Simulation summary

| Formula | Space group | System | Method | Remark | Result |
|---|---|---|---|---|---|
| magnesium yttrium tantalum oxide (Mg2YTaO6) | P4/mmm | - | r²SCAN | doubtful | mh* (harmonic average over directions) 1.853 m_0 |
| Bi6Te5Se | P3m1 | - | GFN1-xTB (tight binding) | - | Voigt–Reuss–Hill shear modulus 25.50 GPa; Young's modulus E in the Hill approximation 68.58 GPa; elastic constant C11 112.7 GPa; elastic constant C12 40.46 GPa; elastic constant C13 66.68 GPa; elastic constant C33 88.04 GPa |
| titanium platinum silicide (TiPtSi2) | P2_1/m | +0.75% isotropic strain within the (001) plane | PET-MAD-S 1.6 (machine-learned potential) | doubtful: it relaxed to a cell whose proportions differ from the given one's by over 8% | ΔE vs. the undeformed cell 0.356 meV per atom; mean biaxial stress (tension positive) 0.528 GPa |
| hafnium tungsten vanadium oxide (HfWV2O8) | Cmmm | ferromagnetic order | GGA-PBE | - | a 6.624 Å; b-axis lattice constant 6.696 Å; lattice parameter c 6.086 Å; density 7.287 g/cm³; ⟨dNN⟩ 1.975 Å |
| CuInSn | I4mm | - | GGA-PBEsol | - | cell volume per atom 20.1 Å³/atom |
| NbMoTe4 | Cm | - | r2SCAN+rVV10 | - | mean bond length between the Te site and its 3 nearest neighbours 2.759 Å |
| Pt3Ti3Ge2Si | I-4m2 | - | GGA-PBE | - | computed bandgap 0.87 eV |
| ScIn4AlN6 | Cm | +2% uniaxial strain along [100], other dimensions held | GGA-PBE | - | ΔE vs. the undeformed cell 3.725 meV per atom; uniaxial stress (+ tensile, − compressive) 4.192 GPa |